First-principles data

Si3H8 adsorbed on Ru/Si-terminated CsCl-type RuSi(110) precovered with 2.1 tmm per nm², 0.97 nm² cell, tmm: trimethylenemethane
functional: rev-vdW-DF2
remark: an adsorbate has partly split; it may split as it lands
shortest bond from adsorbate Si to surface Ru: 2.37 Å
shortest bond from adsorbate H to surface Ru: 1.73 Å
longest Si-H bond length within the adsorbate: 1.69 Å
longest Si-Si bond length within the adsorbate: 2.83 Å